First-principles data

Task: estimate the DFT-HSE06 result for interstitial H in amorphous In-Ga-Sn-Zn oxide (In:Ga:Sn:Zn = 2:1:1:2) (mean over sites) (remark: a learned potential made the glass; not checked against measurements; leaves out levels buried in the valence band, so may be too shallow; some of its traps are shallow in r2SCAN, and may ionise in a larger cell).
Answer: filled Kohn-Sham defect level relative to the conduction band minimum, charge -1, as a hydroxyl beside two trapped electrons -0.71 eV